| Formula | Symmetry | Functional | Spectral width of the hyperbolic regime [eV] | Mean imaginary part of the interband dielectric function from 800 to 2500 nm |
|---|---|---|---|---|
| orthorhombic Ta4BC2 | Cmcm | r2SCAN | 0.00 | 38 |
| trigonal Sc2Pd4In3 | P-3m1 | r2SCAN | 0.00 | 28 |
| hexagonal LaFe3Si2 | P63/mmc | r2SCAN | 0.00 | 32 |
| tetragonal Ca4RhPd3 | P4/mmm | r2SCAN | 0.00 | 36 |